crystal, space group, case, theory, remark, formation energy per atom [eV per atom]
PtNi3Ti2Si2, #6, -, r2SCAN, doubtful: it includes the strain energy of another functional's geometry, -0.6
Pb4SSe2Te, #12, -, RPBE, doubtful: it includes the strain energy of another functional's geometry, -0.5
Fe9PtNi2, #123, -, PBE, -, 0.0
Sr2AsNbTe6, #164, -, PBEsol, -, -0.6
RuRhAl2, #6, -, SevenNet-l3i5 (machine-learned potential), -, -0.9
TiTaSi2, #25, -, RPBE, doubtful: it includes the strain energy of another functional's geometry, -0.3
Ba3HfZrSnO9, #38, -, PBE, -, -2.9
RbZrFeAs2, #119, FM spin arrangement, r2SCAN, doubtful: it includes the strain energy of another functional's geometry, -0.7
Hf2Ta2NbC5, #166, -, SevenNet-l3i5 (machine-learned potential), -, -0.8
K2SnAs2, #72, -, PET-MAD-S 1.6 (machine-learned potential), -, -0.5
La2Au4AgPb, R-3m, -, PBE, -, -0.6
Zr2SnGeO8, #121, -, MACE-MPA-0 (machine-learned potential), -, -2.6